Simulation summary

We ran PBEsol+DMFT on the (110) surface of MgFeRhPt (F-43m) (8.6 Å film) and found that its largest local d moment surviving at long times in the paramagnet is 2.925 Bohr magnetons and its largest instantaneous d-shell magnetic moment is 3.052 Bohr magnetons.
We ran PBEsol+DMFT on HfMoO4 (I41/amd) and found that its largest local d moment surviving at long times in the paramagnet is 1.885 Bohr magnetons and its largest instantaneous d-shell magnetic moment is 2.206 Bohr magnetons.
We ran PBEsol+DMFT on the (100) face of Co2PtNi8 (C2/m) (12.3 Å thick layer) and found that its largest local d moment surviving at long times in the paramagnet is 1.824 Bohr magnetons and its largest instantaneous d-shell magnetic moment is 1.956 Bohr magnetons.
We ran PBEsol+DMFT on Fe2PtPd (P4/mmm) and found that its largest local d moment surviving at long times in the paramagnet is 2.750 Bohr magnetons and its largest instantaneous d-shell magnetic moment is 2.908 Bohr magnetons.
We ran PBEsol+DMFT on Mn substituting for Ag in AgNCO (P21/m) (1 in 8) and found that its largest local d moment surviving at long times in the paramagnet is 4.248 Bohr magnetons and its largest instantaneous d-shell magnetic moment is 4.318 Bohr magnetons.
When alpha-FeSi2 is calculated with PBEsol+DMFT, the largest local d moment surviving at long times in the paramagnet is 0.179 Bohr magnetons and the largest instantaneous d-shell magnetic moment is 1.573 Bohr magnetons.
We ran PBEsol+DMFT on the (110) face of TaW2Mo (Fm-3m) (4.5 Å thick layer) and found that its largest local d moment surviving at long times in the paramagnet is 0.000 Bohr magnetons, its largest instantaneous d-shell magnetic moment is 1.747 Bohr magnetons and its m*/m_band is 1.020.
When the (100) face of BaMn2Ge2 (I4/mmm) (6.0 Å thick layer) is calculated with PBEsol+DMFT, the largest local d moment surviving at long times in the paramagnet is 2.863 Bohr magnetons and the largest instantaneous d-shell magnetic moment is 3.173 Bohr magnetons.
We ran PBEsol+DMFT on a Zn dopant on a Fe site (Zn(Fe)) in full-Heusler MnFe2Si (1-in-16 replacement) and found that its largest local d moment surviving at long times in the paramagnet is 2.731 Bohr magnetons and its largest instantaneous d-shell magnetic moment is 3.058 Bohr magnetons.
When Hf3ZrMn2 (P4/mmm) is calculated with PBEsol+DMFT, the largest local d moment surviving at long times in the paramagnet is 0.511 Bohr magnetons and the largest instantaneous d-shell magnetic moment is 1.887 Bohr magnetons.
We ran PBEsol+DMFT on a neutral Ir vacancy (V(Ir)) in HfIrCoAl (F-43m) (32-site supercell) and found that its largest local d moment surviving at long times in the paramagnet is 0.727 Bohr magnetons and its largest instantaneous d-shell magnetic moment is 1.523 Bohr magnetons.
When In substituting for Ga in RuGa (P4/mmm) (under -1.5% of biaxial strain in the (001) plane, 12.5% In) is calculated with PBEsol+DMFT, the largest local d moment surviving at long times in the paramagnet is 0.163 Bohr magnetons and the largest instantaneous d-shell magnetic moment is 1.458 Bohr magnetons.
We ran PBEsol+DMFT on the (010) surface of CuClI (P-1) (11.7 Å film) and found that its largest local d moment surviving at long times in the paramagnet is 0.010 Bohr magnetons, its largest instantaneous d-shell magnetic moment is 0.267 Bohr magnetons and its m*/m_band is 1.001.
We ran PBEsol+DMFT on a neutral Mn interstitial in H4MnO2Br2 (C2/m) (36-atom cell) (remark: not the ground state) and found that its largest local d moment surviving at long times in the paramagnet is 4.853 Bohr magnetons and its largest instantaneous d-shell magnetic moment is 4.867 Bohr magnetons.
We ran PBEsol+DMFT on Co6Ga4SnGe3 (C2) and found that its largest local d moment surviving at long times in the paramagnet is 0.247 Bohr magnetons, its largest instantaneous d-shell magnetic moment is 1.374 Bohr magnetons and its m*/m_band is 1.419.
When a two-dimensional (2D) nanosheet of Ni5GeS2 (I4/mmm) (1L) is calculated with PBEsol+DMFT, the largest local d moment surviving at long times in the paramagnet is 0.105 Bohr magnetons, the largest instantaneous d-shell magnetic moment is 1.037 Bohr magnetons and the m*/m_band is 1.386.
When a Zn dopant on an Al site (Zn(Al)) (12-fold site) in YCoAl5 (P4/mmm) (1-in-20 replacement) is calculated with PBEsol+DMFT, the largest local d moment surviving at long times in the paramagnet is 0.064 Bohr magnetons and the largest instantaneous d-shell magnetic moment is 1.325 Bohr magnetons.
We ran PBEsol+DMFT on a sheet of CrAlSe3 (Cmc21) (1 layer) and found that its largest local d moment surviving at long times in the paramagnet is 3.257 Bohr magnetons and its largest instantaneous d-shell magnetic moment is 3.453 Bohr magnetons.
We ran PBEsol+DMFT on a neutral Cu-on-S antisite defect (Cu(S)) (next to 3 Cr and 1 Cu) in A-site-ordered spinel CuGaCr4S8 (28-site supercell) (remark: not the ground state) and found that its largest local d moment surviving at long times in the paramagnet is 3.437 Bohr magnetons and its largest instantaneous d-shell magnetic moment is 3.623 Bohr magnetons.
We ran PBEsol+DMFT on NiAs-type TiS and found that its largest local d moment surviving at long times in the paramagnet is 0.209 Bohr magnetons and its largest instantaneous d-shell magnetic moment is 1.622 Bohr magnetons.
When a neutral Cr vacancy in AuCr4GaS8 (F-43m) (28-atom cell) is calculated with PBEsol+DMFT (remark: not the ground state), the largest local d moment surviving at long times in the paramagnet is 3.098 Bohr magnetons and the largest instantaneous d-shell magnetic moment is 3.316 Bohr magnetons.
We ran PBEsol+DMFT on PrNi5 (P6/mmm) and found that its largest local d moment surviving at long times in the paramagnet is 0.179 Bohr magnetons, its largest instantaneous d-shell magnetic moment is 1.031 Bohr magnetons and its m*/m_band is 1.766.
We ran PBEsol+DMFT on Ga substituting for Cu in infinite-layer SrCuO2 (P4/mmm) (1 in 8) and found that its largest local d moment surviving at long times in the paramagnet is 0.579 Bohr magnetons and its largest instantaneous d-shell magnetic moment is 0.923 Bohr magnetons.
We ran PBEsol+DMFT on NbCo4Au (F-43m) and found that its largest local d moment surviving at long times in the paramagnet is 0.568 Bohr magnetons and its largest instantaneous d-shell magnetic moment is 1.762 Bohr magnetons.